harmonic transition-state theory on RPBE//rev-vdW-DF2 predicts that the reaction CH3OH* → CH3* + OH* on Ru(0001) precovered with 1.9 (Cp) per nm² (1.59 nm² of surface per periodic cell) (remark: the reactant is unbound in this method, so this means little) has a log10 kf(200 °C) in s⁻¹ of -3.2, a log10 kf(300 °C) in s⁻¹ of -0.3 and a log10 kf(400 °C) in s⁻¹ of 1.8.

harmonic transition-state theory on optB88-vdW//rev-vdW-DF2 gives the reaction Co(CH2CHCH2)(CO)3* → Co(CH2CHCH)(CO)3* + H* on Co/Si-terminated CoSi(100) precovered with 3.8 CO per nm² (1.56 nm² cell) (remark: the same calculation in rev-vdW-DF2 missed its lab check on clean surfaces' barriers) a log10 kf(200 °C) in s⁻¹ of 0.9, a log10 kf(300 °C) in s⁻¹ of 3.0, a log10 kf(400 °C) in s⁻¹ of 4.5, a log10 of the backward rate constant in site⁻¹ s⁻¹ at 300 °C and unit coverages of -0.3 and a common logarithm of the reaction probability per surface collision from the gas phase at 300 °C, layer blocking not included of 0.0.

harmonic transition-state theory on r2SCAN+rVV10//rev-vdW-DF2 predicts that the reaction AlH2(acac)* → AlH(acac)* + H* on Al/Cu-terminated θ-CuAl2(101) (acac: acetylacetonate) (remark: the same calculation in rev-vdW-DF2 missed its lab check on barriers; the surface itself rearranges) has a log10 kf(200 °C) in s⁻¹ of 11.8, a log10 kf(300 °C) in s⁻¹ of 12.0, a log10 kf(400 °C) in s⁻¹ of 12.1, a log10 of the backward rate constant in site⁻¹ s⁻¹ at 300 °C and unit coverages of 8.8 and a log10 of the reactive sticking coefficient at 300 °C of 0.0.

harmonic transition-state theory on optB88-vdW//rev-vdW-DF2 predicts that Hf(NH2)Br4(a) → Hf(NH)Br4(a) + H(a) on HfN(100)-Hf/N (remark: the same calculation in rev-vdW-DF2 missed its lab check on barriers) has a log10 kf(200 °C) in s⁻¹ of -0.7, a log10 kf(300 °C) in s⁻¹ of 1.7, a log10 kf(400 °C) in s⁻¹ of 3.3 and a log10 of the backward rate constant in site⁻¹ s⁻¹ at 300 °C and unit coverages of -3.2.

harmonic transition-state theory on RPBE//rev-vdW-DF2 gives splitting of SiF3CH3* into co-products CH3* and SiF3* on the (111) face of platinum (remark: the reactant is unbound in this method, so this means little) a log10 kf(200 °C) in s⁻¹ of -6.5, a log10 kf(300 °C) in s⁻¹ of -3.4 and a log10 kf(400 °C) in s⁻¹ of -1.3.

harmonic transition-state theory on r2SCAN+rVV10//rev-vdW-DF2 predicts that the loss of one H atom from adsorbed HCOOH to the Rh(211) surface, leaving HCOO* and H*, at a CO precoverage of 9.4 per nm² (1.07 nm² of surface per periodic cell) (remark: the same calculation in rev-vdW-DF2 missed its lab check on clean surfaces' barriers; the slab's lower magnetic state isn't used) has a log10 kf(200 °C) in s⁻¹ of 1.4, a log10 kf(300 °C) in s⁻¹ of 3.2, a log10 kf(400 °C) in s⁻¹ of 4.5, a log10 of the backward rate constant in site⁻¹ s⁻¹ at 300 °C and unit coverages of 3.6 and a common logarithm of the reaction probability per surface collision from the gas phase at 300 °C, layer blocking not included of -5.0.

harmonic transition-state theory on r2SCAN+rVV10//rev-vdW-DF2 predicts that the reaction NiCp(NO)* → Ni(cyclo[CCHCHCHCH])(NO)* + H* on Al/Ni-terminated NiAl(110) precovered with 22.4 Ni per nm² (0.94 nm² of surface per periodic cell) (remark: the same calculation in rev-vdW-DF2 missed its lab check on clean surfaces' barriers; the surface itself rearranges; may include the slab's own magnetism; the layer rearranges into a higher form than its reference, and a lower one may exist; an adsorbed state may be short-lived; may be too fast, as any rise to the separated fragments isn't counted) has a log10 kf(200 °C) in s⁻¹ of 4.1, a log10 kf(300 °C) in s⁻¹ of 5.7 and a log10 kf(400 °C) in s⁻¹ of 6.8.

harmonic transition-state theory on optB88-vdW//rev-vdW-DF2 predicts that the reaction Pt(CH2CHCH2)2* → Pt(CH2CHCH2)(CH2CHCH)* + H* on Si-terminated PtSi(011) (axes b < a < c) precovered with 3.8 N(CH3)2 per nm² (1.58 nm² of surface per periodic cell) (remark: the same calculation in rev-vdW-DF2 missed its lab check on clean surfaces' barriers; may be too fast, as any rise to the separated fragments isn't counted) has a log10 kf(200 °C) in s⁻¹ of -1.8, a log10 kf(300 °C) in s⁻¹ of 0.7, a log10 kf(400 °C) in s⁻¹ of 2.6 and a common logarithm of the reaction probability per surface collision from the gas phase at 300 °C, layer blocking not included of -1.0.

harmonic transition-state theory on RPBE//rev-vdW-DF2 gives the reaction TiCl4* → TiCl3* + Cl* on Al-terminated Al3Ti(110) precovered with 5.7 C2H5 per nm² (1.4 nm² cell) (remark: the program warned about an electronic state; the layer rearranges into a higher form than its reference, and a lower one may exist; only an estimate, as no saddle converged; may be too fast, as any rise to the separated fragments isn't counted; the reactant is unbound in this method, so this means little) a log10 kf(200 °C) in s⁻¹ of -7.9, a log10 kf(300 °C) in s⁻¹ of -4.3 and a log10 kf(400 °C) in s⁻¹ of -1.7.

harmonic transition-state theory on RPBE//rev-vdW-DF2 predicts that the reaction Ti(CH3)2Cp2* → Ti(CH3)2(Cp)* + (Cp)* on Si-terminated C54-TiSi2(111) precovered with 7.7 CH3 per nm² (1.82 nm² of surface per periodic cell) (remark: the surface itself rearranges; only an estimate, as no saddle converged; may be too fast, as any rise to the separated fragments isn't counted; the reactant is unbound in this method, so this means little) has a log10 kf(200 °C) in s⁻¹ of -15.7, a log10 kf(300 °C) in s⁻¹ of -10.2 and a log10 kf(400 °C) in s⁻¹ of -6.4.

harmonic transition-state theory on RPBE//rev-vdW-DF2 predicts that the reaction H2* + O* → OH* + H* on Si-terminated Mo5Si3(110) (remark: DFT didn't follow the whole path) has a log10(kf/s⁻¹) at 200 °C, per site at unit coverages of -1.6, a log10(kf/s⁻¹) at 300 °C, per site at unit coverages of 0.3, a log10(kf/s⁻¹) at 400 °C, per site at unit coverages of 1.6 and a log10 of the backward rate constant in site⁻¹ s⁻¹ at 300 °C and unit coverages of 2.1.

harmonic transition-state theory on rev-vdW-DF2 predicts that AlCl3* → AlCl2* + Cl* on F-precovered Al/Ir-terminated IrAl(110) (9.8 F/nm²) (1.02 nm² of surface per periodic cell) (remark: this method missed its lab check on clean surfaces' barriers; the surface itself rearranges; the layer rearranges into a lower form than its reference; an adsorbed state may be short-lived; it may split as it lands; the layer has a lower arrangement that the search missed; counts from the reactant's rearranged layer; the search may have missed a lower arrangement of the layer; may include a further rebuilding of the surface; may be too fast, as any rise to the separated fragments isn't counted) has a log10 kf(200 °C) in s⁻¹ of 11.8, a log10 kf(300 °C) in s⁻¹ of 12.0 and a log10 kf(400 °C) in s⁻¹ of 12.1.

harmonic transition-state theory on r2SCAN+rVV10//rev-vdW-DF2 predicts that Ir(Me-amd)(CO)2(ads) → Ir(CH3NC(CH3)NCH2)(CO)2(ads) + H(ads) on the Ir(111) surface precovered with 7.4 Si atoms per nm² (1.61 nm² cell, Me-amd: N,N'-dimethylacetamidinate) (remark: the same calculation in rev-vdW-DF2 missed its lab check on clean surfaces' barriers; the surface itself rearranges; may be too fast, as any rise to the separated fragments isn't counted) has a log10 kf(200 °C) in s⁻¹ of 2.3, a log10 kf(300 °C) in s⁻¹ of 4.2, a log10 kf(400 °C) in s⁻¹ of 5.5 and a log10 of the reactive sticking coefficient at 300 °C of 0.0.

harmonic transition-state theory on rev-vdW-DF2 predicts that the reaction Al(CH3)3* → Al(CH3)2* + CH3* on Al/Sc-terminated Al3Sc(111) precovered with 2.5 (MeCp) per nm² (2.03 nm² of surface per periodic cell) (remark: this method missed its lab check on clean surfaces' barriers; the surface itself rearranges; the layer rearranges into a higher form than its reference, and a lower one may exist; may include a further rebuilding of the surface) has a log10 kf(200 °C) in s⁻¹ of 5.7, a log10 kf(300 °C) in s⁻¹ of 6.5, a log10 kf(400 °C) in s⁻¹ of 7.1 and a log10 of the backward rate constant in site⁻¹ s⁻¹ at 300 °C and unit coverages of 8.1.

harmonic transition-state theory on optB88-vdW//rev-vdW-DF2 gives SiClF(a) → SiCl(a) + F(a) on CoSi2(110)-Co/Si (remark: the same calculation in rev-vdW-DF2 missed its lab check on barriers) a log10 kf(200 °C) in s⁻¹ of 5.2, a log10 kf(300 °C) in s⁻¹ of 6.5, a log10 kf(400 °C) in s⁻¹ of 7.4 and a log10 of the backward rate constant in site⁻¹ s⁻¹ at 300 °C and unit coverages of 5.3.

harmonic transition-state theory on RPBE//rev-vdW-DF2 gives SiH3CH3* dissociation into SiH2CH3* and H* on Si-terminated Mo3Si(110) with 17.7 preadsorbed F atoms per nm² (1.35 nm² of surface per periodic cell) (remark: the surface itself rearranges; the layer rearranges into a higher form than its reference, and a lower one may exist; the reactant is unbound in this method, so this means little) a log10 kf(200 °C) in s⁻¹ of -22.2, a log10 kf(300 °C) in s⁻¹ of -16.4 and a log10 kf(400 °C) in s⁻¹ of -12.3.

harmonic transition-state theory on RPBE//rev-vdW-DF2 gives CH3F(ads) → CH3(ads) + F(ads) on tetragonal MoSi2(110) (Mo/Si termination) a log10 kf(200 °C) in s⁻¹ of 5.2, a log10 kf(300 °C) in s⁻¹ of 6.6, a log10 kf(400 °C) in s⁻¹ of 7.7, a log10 of the backward rate constant in site⁻¹ s⁻¹ at 300 °C and unit coverages of -2.9 and a log10 of the reactive sticking coefficient at 300 °C of -9.1.

harmonic transition-state theory on r2SCAN+rVV10//rev-vdW-DF2 gives the reaction Sc(MeCp)2* + H* → Sc(MeCp)* + MeCpH* on Sc/Si-terminated ScSi(010) (axes c < a < b) (MeCpH: 1-methylcyclopentadiene) (remark: the same calculation in rev-vdW-DF2 missed its lab check on barriers; the saddle is only one stage's, and another may be higher; DFT didn't follow the whole path) a log10(kf/s⁻¹) at 200 °C, per site at unit coverages of -12.7, a log10(kf/s⁻¹) at 300 °C, per site at unit coverages of -8.1, a log10(kf/s⁻¹) at 400 °C, per site at unit coverages of -4.9 and a log10 of the backward rate constant in site⁻¹ s⁻¹ at 300 °C and unit coverages of 8.9.

harmonic transition-state theory on RPBE//rev-vdW-DF2 gives I abstraction from ZrI4* by adsorbed Al(N(CH3)2)2, giving Al(N(CH3)2)2I* and ZrI3*, on D023-structured ZrAl3(110) with Al termination a log10(kf/s⁻¹) at 200 °C, per site at unit coverages of 6.0, a log10(kf/s⁻¹) at 300 °C, per site at unit coverages of 7.1, a log10(kf/s⁻¹) at 400 °C, per site at unit coverages of 7.9 and a log10 of the backward rate constant in site⁻¹ s⁻¹ at 300 °C and unit coverages of 9.2.

harmonic transition-state theory on r2SCAN+rVV10//rev-vdW-DF2 predicts that the reaction SiH3N(CH3)2* → SiH2N(CH3)2* + H* on Si-terminated MnP-type RhSi(011) (axes b < a < c) precovered with 7.6 Cl per nm² (1.58 nm² of surface per periodic cell) (remark: the same calculation in rev-vdW-DF2 missed its lab check on clean surfaces' barriers; the layer rearranges into a higher form than its reference, and a lower one may exist; may be too fast, as any rise to the separated fragments isn't counted) has a log10 kf(200 °C) in s⁻¹ of 12.6, a log10 kf(300 °C) in s⁻¹ of 12.7, a log10 kf(400 °C) in s⁻¹ of 12.8 and a common logarithm of the reaction probability per surface collision from the gas phase at 300 °C, layer blocking not included of 0.0.

harmonic transition-state theory on optB88-vdW//rev-vdW-DF2 gives the reaction Al(C2H5)3* → Al(C2H5)2* + C2H5* on Al-terminated γ-TiAl(110) precovered with 3.7 N(CH3)2 per nm² (1.37 nm² cell) (remark: the same calculation in rev-vdW-DF2 missed its lab check on clean surfaces' barriers; it may split as it lands; the barrier may be far too high, as the path may not begin at the reactant's lowest pose; the layer rearranges into a higher form than its reference, and a lower one may exist; getting through the layer probably has a higher barrier; may be too fast, as any rise to the separated fragments isn't counted) a log10 kf(200 °C) in s⁻¹ of 2.4, a log10 kf(300 °C) in s⁻¹ of 3.9 and a log10 kf(400 °C) in s⁻¹ of 4.9.

harmonic transition-state theory on RPBE//rev-vdW-DF2 gives the reaction CHC* → CH* + C* on Al/Cu-terminated η2-CuAl(001) (axes b < c < a) (remark: the surface itself rearranges) a log10 kf(200 °C) in s⁻¹ of -8.1, a log10 kf(300 °C) in s⁻¹ of -4.6, a log10 kf(400 °C) in s⁻¹ of -2.1 and a log10 of the backward rate constant in site⁻¹ s⁻¹ at 300 °C and unit coverages of -1.2.

harmonic transition-state theory on optB88-vdW//rev-vdW-DF2 predicts that the reaction Ni(iPr-amd)2* + H* → Ni(iPr-amd)* + HiPr-amd* on Ni/Si-terminated NiSi(111) (HiPr-amd: N,N'-diisopropylacetamidine, iPr-amd: N,N'-diisopropylacetamidinate) (remark: the same calculation in rev-vdW-DF2 missed its lab check on barriers; the surface itself rearranges) has a log10(kf/s⁻¹) at 200 °C, per site at unit coverages of 2.8, a log10(kf/s⁻¹) at 300 °C, per site at unit coverages of 4.8, a log10(kf/s⁻¹) at 400 °C, per site at unit coverages of 6.1 and a log10 of the backward rate constant in site⁻¹ s⁻¹ at 300 °C and unit coverages of -12.1.

harmonic transition-state theory on r2SCAN+rVV10//rev-vdW-DF2 predicts that the reaction SiH3Cl* → SiH2Cl* + H* on Si-terminated NbSi2(10-12) precovered with 7.8 CH3O per nm² (1.53 nm² cell) (remark: the same calculation in rev-vdW-DF2 missed its lab check on clean surfaces' barriers; the surface itself rearranges; an adsorbed state may be short-lived; it may split as it lands; the layer rearranges into a higher form than its reference, and a lower one may exist; the barrier may be far too high, as the top wasn't joined to the reactant; no saddle, as the path falls straight to the products) has a log10 kf(200 °C) in s⁻¹ of 1.3, a log10 kf(300 °C) in s⁻¹ of 2.9 and a log10 kf(400 °C) in s⁻¹ of 3.9.

harmonic transition-state theory on r2SCAN+rVV10//rev-vdW-DF2 predicts that AlH3Cl(a) → AlH3(a) + Cl(a) on RuAl(110)-Al/Ru (remark: the same calculation in rev-vdW-DF2 missed its lab check on barriers; the saddle is mainly another motion than the bond's breaking; the slab's lower magnetic state isn't used) has a log10 kf(200 °C) in s⁻¹ of 9.1, a log10 kf(300 °C) in s⁻¹ of 9.7, a log10 kf(400 °C) in s⁻¹ of 10.2 and a log10 of the backward rate constant in site⁻¹ s⁻¹ at 300 °C and unit coverages of 7.2.

harmonic transition-state theory on optB88-vdW//rev-vdW-DF2 predicts that RhCl(CO)2* dissociation to Rh(CO)2* + Cl* on the Al/Rh termination of RhAl(110), Cl-precovered at 5.9 nm⁻² (1.01 nm² of surface per periodic cell) (remark: the same calculation in rev-vdW-DF2 missed its lab check on clean surfaces' barriers; an adsorbed state may be short-lived; the saddle has no imaginary mode on a rigid slab; may be too fast, as any rise to the separated fragments isn't counted) has a log10 kf(200 °C) in s⁻¹ of 12.3, a log10 kf(300 °C) in s⁻¹ of 12.3 and a log10 kf(400 °C) in s⁻¹ of 12.3.

harmonic transition-state theory on RPBE//rev-vdW-DF2 gives the reaction Hf(CH3)* + H* → Hf* + CH4* on Si-terminated HfSi(210) (axes b < c < a) (remark: the saddle is only one stage's, and another may be higher; a lower minimum lies just before the saddle; DFT didn't follow the whole path) a log10(kf/s⁻¹) at 200 °C, per site at unit coverages of 7.3, a log10(kf/s⁻¹) at 300 °C, per site at unit coverages of 8.5 and a log10(kf/s⁻¹) at 400 °C, per site at unit coverages of 9.3.

harmonic transition-state theory on optB88-vdW//rev-vdW-DF2 gives the reaction CH3CH2I* → CH3CHI* + H* on Mo(110) precovered with 4.5 N(CH3)2 per nm² (1.12 nm² cell) (remark: the same calculation in rev-vdW-DF2 missed its lab check on clean surfaces' barriers; the program warned about an electronic state; the layer rearranges into a higher form than its reference, and a lower one may exist; may be too fast, as any rise to the separated fragments isn't counted; a reactant or product has no intact minimum; further bonds break past the saddle) a log10 kf(200 °C) in s⁻¹ of -8.6, a log10 kf(300 °C) in s⁻¹ of -5.0 and a log10 kf(400 °C) in s⁻¹ of -2.6.

harmonic transition-state theory on r2SCAN+rVV10//rev-vdW-DF2 predicts that Mo(NH3)I2* → Mo(NH2)(HI)I* on the Mo/N-terminated β-Mo2N(001) surface (remark: the same calculation in rev-vdW-DF2 missed its lab check on barriers; the barrier may be far too high, as the path may not begin at the reactant's lowest pose; only an estimate, as no saddle converged) has a log10 kf(200 °C) in s⁻¹ of -12.6, a log10 kf(300 °C) in s⁻¹ of -7.9, a log10 kf(400 °C) in s⁻¹ of -4.6 and a log10 of the reverse rate constant in s⁻¹ at 300 °C of 3.3.

harmonic transition-state theory on optB88-vdW//rev-vdW-DF2 predicts that the splitting of adsorbed CH3CH(CH2)CH3 into adsorbed CH3C(CH2)CH3 and one hydrogen adatom on Al-terminated Al3Ta(110) with aluminum predeposited at an areal density of 17.2 atoms/nm² (1.4 nm² of surface per periodic cell) (remark: the same calculation in rev-vdW-DF2 missed its lab check on clean surfaces' barriers; the surface itself rearranges) has a log10 kf(200 °C) in s⁻¹ of 2.7, a log10 kf(300 °C) in s⁻¹ of 4.6 and a log10 kf(400 °C) in s⁻¹ of 5.9.